Computed values

## Zr₈Al₃₂C₃₂O in P3m1, no spin
r2SCAN meta-GGA results
mean atomic volume: 11.8 A^3/atom

## LaLuO₂(10-14) in R-3m
r2SCAN meta-GGA results
work function φ: 2.81 eV

## BeCdSn2P4 in I-4
r2SCAN+rVV10 results
modulus of elasticity in shear: 41 GPa
E: 104 GPa

## AgSb₂Te₄ in R-3m
r2SCAN+rVV10 results
theoretical band gap of the free-standing monolayer: 0.00 eV

## Gd₂AsI₂ in P-3m1
r2SCAN+rVV10 results
calculated density: 6.61 g/cm^3
E_hull (compound itself excluded from the hull): -66 meV/atom
cohesive energy (E_coh): 4.60 eV/atom
density of states at the Fermi level: 0.33 per eV per atom

## Ca₇PbTi₈O₂₄ in I-4m2
HSE06 hybrid DFT results
E_f: -3.14 eV/atom

## Ag2Cd2SnSe5 in C2/m
r2SCAN+rVV10 results
E_f: -0.42 eV/atom

## CuAlSiO₄ in I-4
r2SCAN meta-GGA results
E_f: -2.47 eV/atom

## Y₁₅AuSi₁₆ in Cmm2
r2SCAN meta-GGA results
magnetization M: 0.00 μ_B/atom

## Ca₂Zn₅Si(111) in Amm2
r2SCAN meta-GGA results
surface formation energy: 0.97 J/m²

## InHf₄N₃ in P6₃/mmc
r2SCAN meta-GGA results
mean atomic volume: 14.1 A^3/atom

## ScNi₂In₂ in P-3m1
r2SCAN meta-GGA results
E_f: -0.41 eV/atom

## Pb₃TiO₅ in P2₁
r2SCAN+rVV10 results
theoretical E_g: 2.95 eV

## Sr₂GdMoO₆ in P2₁/c
r2SCAN+U results
E_f: -3.03 eV/atom

## Ta4C2N in R-3m
r2SCAN meta-GGA results
mean atomic volume: 12.2 A^3/atom

## LaCo2As2 in I4/mmm
r2SCAN meta-GGA results
modulus of elasticity in shear: 57 GPa
E: 144 GPa

## (SeClF5)(SeF6)11 in P1
optB86b-vdW results
mean atomic volume: 14.2 A^3/atom

## Be₂GeSiAs₄ in I-4
r2SCAN meta-GGA results
E_f: -0.27 eV/atom

## Co4In13 in C2/m
r2SCAN meta-GGA results
remark: the magnetic order is undecided
magnetization M: 0.10 μ_B/atom

## RbRu2S2 in I4/mmm
r2SCAN meta-GGA results
E_f: -0.69 eV/atom

## Ba7HoAl16O32 in P1
r2SCAN0 results
E_f: -3.35 eV/atom

## In₄Se in I4/m
HSE06 hybrid DFT results
theoretical E_g: 0.00 eV

## alpha-silver orthovanadate
HSE06, of the electrons alone, at long wavelengths results
linear birefringence: 0.110
index of refraction: 2.100

## G-phase Zr₆Co₁₆Ge₇
r2SCAN meta-GGA results
calculated density: 8.56 g/cm^3
E_hull (compound itself excluded from the hull): 37 meV/atom
cohesive energy (E_coh): 5.12 eV/atom
density of states at the Fermi level: 0.40 per eV per atom